Fe2 O5 Ti1 (#63) | r2SCAN+U | V_zz(Fe): 4.44 ×10²¹ V/m² | EFG asymmetry parameter η at the Fe site: 0.92 | V_zz(Ti): 2.26 ×10²¹ V/m² | EFG asymmetry parameter η at the Ti site: 0.79 | absolute value of eQV_zz/h at the titanium nucleus: 13.5 MHz | highest NQR transition frequency for Ti: 2.70 MHz
Ag3 Ga1 La2 (#25) | r²SCAN | V_zz(Ga): 8.58 ×10²¹ V/m² | EFG asymmetry parameter η at the Ga site: 0.11 | absolute value of eQV_zz/h at the gallium nucleus: 35.5 MHz | highest NQR transition frequency for Ga: 17.8 MHz
CoNi8Cu2 (C2/m) | r²SCAN | V_zz(Co): -3.03 ×10²¹ V/m² | EFG asymmetry parameter η at the Co site: 0.98 | absolute value of eQV_zz/h at the cobalt nucleus: 30.7 MHz | highest NQR transition frequency for Co: 5.90 MHz | V_zz(Cu): 0.37 ×10²¹ V/m² | EFG asymmetry parameter η at the Cu site: 0.80
SrRuF6 (R-3m) | r²SCAN | V_zz(Sr): 3.54 ×10²¹ V/m² | EFG asymmetry parameter η at the Sr site: 0.56 | absolute value of eQV_zz/h at the strontium nucleus: 26.1 MHz | highest NQR transition frequency for Sr: 4.24 MHz | V_zz(Ru): 25.0 ×10²¹ V/m² | EFG asymmetry parameter η at the Ru site: 0.33
Co2 Fe1 Zr1 (#166) | r²SCAN | V_zz(Co): 5.29 ×10²¹ V/m² | EFG asymmetry parameter η at the Co site: 0.56 | absolute value of eQV_zz/h at the cobalt nucleus: 53.8 MHz | highest NQR transition frequency for Co: 11.1 MHz
Pt1 Sn2 Zr6 (#189) | r²SCAN | V_zz(Sn): 14.5 ×10²¹ V/m² | EFG asymmetry parameter η at the Sn site: 0.00
Au9 Bi2 Sr1 (#166) | r²SCAN | V_zz(Sr): 3.94 ×10²¹ V/m² | EFG asymmetry parameter η at the Sr site: 0.00 | absolute value of eQV_zz/h at the strontium nucleus: 29.1 MHz | highest NQR transition frequency for Sr: 4.85 MHz | V_zz(Bi): -10.3 ×10²¹ V/m² | EFG asymmetry parameter η at the Bi site: 0.00
Al1 Au1 Mn1 (#194) | r²SCAN | V_zz(Mn): -1.94 ×10²¹ V/m² | EFG asymmetry parameter η at the Mn site: 0.23 | absolute value of eQV_zz/h at the manganese nucleus: 15.4 MHz | highest NQR transition frequency for Mn: 4.59 MHz | V_zz(Al): 3.09 ×10²¹ V/m² | EFG asymmetry parameter η at the Al site: 0.05